Task: estimate the LDA on r²SCAN+rVV10 geometries result for a freestanding HfO2 membrane with (001) faces and 6 cation layers, derived from the polar oIII polymorph (Pca2_1) (polarization along c, 1 F⁻ adsorbed on the positive surface and 1 H⁺ on the negative surface per 26 Å² cell) (remark: not checked against measurements; sensitive to the arrangement of H).
Answer: vacuum level of the positively polarized surface relative to the negatively polarized surface -0.05 eV